Ti2CN (0 1 0) [Cmmm], d_slab = 17.0 Å by LDA → N(E) within ~0.2 eV of E_F 0.291 states/eV per atom
ZnAlGaSe4 [I-4] by PBEsol → m_e* 0.16 m0
SnSiGe2 [R3m], neutral Sn vacancy, 28-atom cell by LAK → N(E) within ~0.4 eV of E_F 0.220 states/eV per atom
zircon lutetium orthovanadate (1 1 0), d_slab = 5.0 Å by HSE06 → ionization potential 8.69 eV